Simulation summary

| crystal | space group | method | remark | result |
|---|---|---|---|---|
| Ta₃Au₂C₂ | R3̄m, #166 | r²SCAN | - | volume 14 A^3/atom |
| BiTaSeS₂ | Pma2, #28 | HSE06 | - | calculated band gap Eg 0.0 eV |
| CoGeTe | R3, #146 | r²SCAN | the magnetic order is undecided | net magnetization 0.0 μ_B/atom |
| Lu₃Ru₂Ge₃ | Cmcm, #63 | r²SCAN | - | modulus of elasticity in shear 67 GPa; elastic modulus (E) 169 GPa |